{"compound": "AgAs₄InSi₂", "space_group": "I-4", "system": "temperature: 300, grain: 50", "method": "Boltzmann equation in PET-MAD, on a structure that the potential relaxed and DFT didn't", "direction-averaged κL for 50 nm grains at 300 K from the phonon BTE with an MLIP [W/(m K)]": 1.97}